formula; space group; theory; E_form [eV atom⁻¹]
KTlTeCl6; P-31c; r2SCAN+rVV10; -1.22
Sr2Pd3CuSi4; P-4m2; r²SCAN; -0.62
Al4Pt3Ni; R3, No. 146; r²SCAN; -0.99
Cu3ZnNi4O12; Im-3; r2SCAN+U; -0.82
CaIr3Ga4; P4/mmm; r²SCAN; -0.54
Na3Sr2NpS6; C2/m; r2SCAN+rVV10; -1.82
Bi2PdMg2; Ibam, No. 72; r²SCAN; -0.34
Al8Co2Fe; Immm, No. 71; r²SCAN; -0.28